Simulation summary

crystal  space group  case  theory  remark  work function [eV]
ordered ZrS₀.₅Se₀.₅Te  #6  freestanding sheet, 3 layers  N12  doubtful  4.52
Al₂BaSi₂(101) surface  #139  12.0 Å film  hybrid DFT (HSE06)  -  4.19
Ca5Ag4Zn  P4/mmm  (110) surface, 5.2 Å film  DFT-PBEsol  -  2.74
AgCu3  P4/mmm  (110) surface, 7.6 Å film  hybrid DFT (HSE06)  doubtful  4.25
Pd2In3  P-3m1  (11-20) surface, 4.5 Å film  DFT-PBEsol  -  4.46
Zr6MoAg  C2/m  (100) surface, 11.6 Å film  DFT (LDA)  -  4.23
Cu₂Ni₇(101̄0) surface  #189  5.9 Å film  BEEF-vdW  -  5.16
NiPd₂RuGe₂(001) surface  #137  12.7 Å film  hybrid DFT (HSE06)  -  4.65
Cr₂Ti  -  slab model of the (101̄0) surface, about 8 Å thick, with Mn for the outermost Cr  DFT-PBEsol  -  4.12
ZnCuIrSr(112̄0) surface  #160  10.7 Å film  mBEEF  -  3.57
Zn₂LaSrSi₂(112̄0) surface  #164  4.2 Å film  DFT-PBEsol  -  3.18
SbVS₄  #12  freestanding sheet, 1 layer  rVV10  -  5.90
NbYN₂(010) surface  #62  6.5 Å film  DFT (LDA)  -  2.80
Ni2AgAl3  P3m1  (11-20) surface, 6.9 Å film  GAM  -  4.12
Pd₈Si₂P(110) surface  #12  11.6 Å film  DFT (r2SCAN)  -  4.49
Ir₂HfSc(110) surface  #123  11.0 Å film  DFT-PBEsol  -  4.28
Zn₅Mn₂  -  slab model of the (001) surface, about 10 Å thick ({11-23} on the underlying hexagonal axes), with Ni for the outermost Mn  DFT (LDA)  -  3.71
Cr₂ScTe₄(001) surface  #12  18.4 Å film  TASK  -  5.09
Mg3AuZn2  P4/mmm  (110) surface, 4.7 Å film  DFT-PBEsol  doubtful: the cells may differ in a second way, such as a distortion that only some of them made, so their differences needn't come from the stated change  3.82
LiFePb2O6  -  (010) film, about 8 Å thick (on the ordered crystal's own axes), with Hf for the outermost Pb  DFT (LDA)  -  5.31
BiSnCu₂Au₂(100) surface  #107  8.4 Å film  BEEF-vdW  -  4.56
MoTa₂Ti₆(112̄0) surface  #147  15.7 Å film  DFT-PBEsol  -  3.56
AlCuNi₂(100) surface  #119  3.6 Å film  DFT-PBEsol  -  4.55
GaCoFeCr(110) surface  #216  4.0 Å film  DFT-PBEsol  -  4.89